DFT results

Sr4Al6O12(SO4) (space group I-43m) by HSE06 => theoretical smallest direct gap 5.71 eV, theoretical band gap with SOC 5.71 eV
CaLaCu3 (space group Cmcm) by r²SCAN => real part of the dielectric constant at a wavelength of 633 nm -11, imaginary dielectric function ε_2(633 nm) 8.5
KBeGaBr4 (space group P2_1/m, no. 11) by r²SCAN+rVV10 => cell volume per atom 28.7 Å³/atom
Sr3Mn2FeO9 (space group P-3m1, no. 164) by HSE06 => theoretical band gap in one spin channel 2.00 eV
Mg2Au9Zn3 (space group C222, no. 21) by r²SCAN => volume-normalized absorption cross section of a small nanosphere in water (400–700 nm) 17 μm²/μm³, volume-normalized absorption cross section of a small nanosphere in water (700–1350 nm) 2.5 μm²/μm³
Fe5NiPt2 (space group Pbam) by r²SCAN => DOS at the Fermi level (SOC included) 0.73 per eV per atom, atomisation energy per atom including spin-orbit effects 4.93 eV/atom
Na5LaW4O16 (space group I4_1/a, no. 88) by r²SCAN => avg. Bader vol. (Na) 9.0 Å^3, avg. Bader vol. (La) 17.5 Å^3, avg. Bader vol. (W) 10.9 Å^3, avg. Bader vol. (O) 17.3 Å^3
Y5Sc3Se8 (space group R-3m, no. 166) by r²SCAN => avg. Bader vol. (Y) 15.9 Å^3, avg. Bader vol. (Sc) 12.0 Å^3, avg. Bader vol. (Se) 30.7 Å^3